First-principles data

reorganized form of the bare monoclinic HfO2 (001) facet after HCl adsorption to a coverage of 0.9 nm⁻², A = 1.05 nm² per surface cell / r²SCAN+rVV10 (remark: from a provisional projection) / mean ICOHP per H–O bond, added H with 1 O neighbours: -9.25 eV / average H–O ICOBI of added H atoms coordinated to 1 O: 0.79